Simulation summary

1. Chevrel-phase YMo$_6$S$_8$ in R$\bar{3}$: r2SCAN enthalpy of formation -1.06 eV atom⁻¹
2. Ba$_3$GeO$_5$ in R3m: r2SCAN enthalpy of formation -2.69 eV atom⁻¹
3. BaNpO$_4$(OH)·H$_2$O in P$\bar{1}$: r2SCAN enthalpy of formation -2.19 eV atom⁻¹
4. La$_4$N$_2$Se$_3$ in C2/c: r2SCAN+rVV10 enthalpy of formation -2.16 eV atom⁻¹
5. BaZnSiO4 in P63: r2SCAN enthalpy of formation -2.79 eV atom⁻¹
6. lutetium telluride (LuTe$_3$) in Cmcm: r2SCAN+rVV10 enthalpy of formation -0.94 eV atom⁻¹
7. Li4SrP2 in R-3m: r2SCAN enthalpy of formation -0.96 eV atom⁻¹
8. Zn$_2$SnSiN$_4$ in Pmn2$_1$: r2SCAN enthalpy of formation -0.51 eV atom⁻¹
9. Sr2CaAsN in Imma: r2SCAN+rVV10 enthalpy of formation -1.19 eV atom⁻¹
10. magnesium boride (MgB$_4$) in Pnma: r2SCAN enthalpy of formation -0.17 eV atom⁻¹ [experiment: formation enthalpy = -105.02 kJ/mol (powder, 298.15 K, equilibrium pressure)]
11. lead fluoride (PbF$_4$) in I4/mmm: r2SCAN+rVV10 enthalpy of formation -2.07 eV atom⁻¹ [experiment: formation enthalpy = -225.1 kcal/mol, or -1.952 eV/atom (single crystal, 298 K)]
12. Ag$_2$HgSiTe$_2$Se$_2$ in C2: r2SCAN+rVV10 enthalpy of formation -0.19 eV atom⁻¹
13. NaTiSi$_2$O$_6$ in P$\bar{1}$: r2SCAN+U enthalpy of formation -3.05 eV atom⁻¹
14. CaY2O4 in Fd-3m: r2SCAN enthalpy of formation -3.63 eV atom⁻¹
15. strontium manganese nitride (SrMnN$_3$) in Cmcm: r2SCAN enthalpy of formation -0.61 eV atom⁻¹
16. lutetium zirconium oxide (Lu$_4$Zr$_3$O$_{12}$) in P$\bar{1}$: r2SCAN enthalpy of formation -3.82 eV atom⁻¹
17. cesium gold arsenide (CsAuAs) in Cmce: r2SCAN+rVV10 enthalpy of formation -0.58 eV atom⁻¹
18. bismuth indium selenide (Bi$_4$InSe$_7$) in P$\bar{3}$m1: r2SCAN+rVV10 enthalpy of formation -0.44 eV atom⁻¹
19. AgRu(PO4)2 in C2/m: r2SCAN enthalpy of formation -1.68 eV atom⁻¹
20. Mg$_3$PN in P4/mbm: r2SCAN enthalpy of formation -0.89 eV atom⁻¹
21. yttrium molybdenum oxide (YMoO$_3$) in Pnma: r2SCAN+U enthalpy of formation -2.96 eV atom⁻¹
22. La$_2$GeS$_5$ in P2$_1$/c: r2SCAN enthalpy of formation -1.77 eV atom⁻¹
23. CaVSiO5 in C2/c: r2SCAN+U enthalpy of formation -3.06 eV atom⁻¹
24. monoclinic Cu$_2$SiS$_3$: r2SCAN enthalpy of formation -0.55 eV atom⁻¹